Calculated properties

According to PBEsol+D3, chalcopyrite ZnSiP2 in I-42d (+1% biaxial strain in the (100) plane) has a computed minimum direct band gap of 1.307 eV. Experimentally, unstrained ZnSiP2 (I-42d) has a smallest direct gap of 2.96 eV (298 K). According to r2SCAN meta-GGA, Ni2ZrGe2 in I4/mmm has an electrical resistivity at 300 K of 19 μΩ-cm. At the DFT (PBEsol) level, GdTeCl in P4/nmm shows a computed band gap of 0.2 eV. At the LAK level, Ba2Sn3PbO6 in P1 (remark: doubtful: it includes the strain energy of another functional's geometry) shows an energy of mixing ΔE_mix (reference states: BaSn2O3 and BaPb2O3, both in space group C2/c) of -6.519 meV/atom. According to r²SCAN+D3(BJ), ZrSe3 (zirconium triselenide) in P21/m (+3% (001) biaxial strain, out-of-plane dimension fixed) (remark: without LO-TO splitting) has a highest phonon wavenumber at q = 0 (without LO–TO splitting) of 307 1/cm. As measured, unstrained ZrSe3 (ZrSe3 type, P21/m) has a highest zone-centre phonon of 302 cm⁻¹ (Ag mode, Se-Se pair stretch, Raman). According to SOGGA11, Cd3HgSTe3 in P3m1 (remark: doubtful) has an average high-frequency dielectric constant of 7.311 and a directionally averaged long-wavelength refractive index of 2.704. At the PET-OMAD-S (machine-learned potential) level, CsCaAs in P4/nmm shows an atomic volume of 36 Å^3/atom. According to MACE-MPA-0 (machine-learned potential), Li4Se3S in P3m1 (+5.4% shear strain between [0001] and [11-20]) (remark: without LO-TO splitting) has a highest phonon wavenumber at q = 0 (without LO–TO splitting) of 327 1/cm.